Computed values

## ferroelectric orthorhombic hafnium(IV) oxide, zirconium dopant on a hafnium site, charge -1, spin 1/2, about C1 symmetry, nucleus: Hf with 7 O at 2.07 to 2.34 Å, 3.27 Å from the atom with the most spin
DD-PBE0 on HSE06 geometries results
remark: hardly checked against measurements for such a metal; the electron may be partly the host's own; the isotropic part lacks core polarization
¹⁷⁷Hf Fermi contact hyperfine interaction: -15.0 MHz
dipolar ¹⁷⁷Hf hyperfine coupling constant T (A∥ = a_iso + 2T): 2.66 MHz